When Cu2STe (P-4m2) (+2.4% (100) biaxial strain, out-of-plane dimension fixed) is calculated with SCAN, the average DOS within approximately ±0.2 eV of the Fermi level is 0.639 states/eV per atom and the average band velocity magnitude at E_F is 4.545 10⁵ m/s.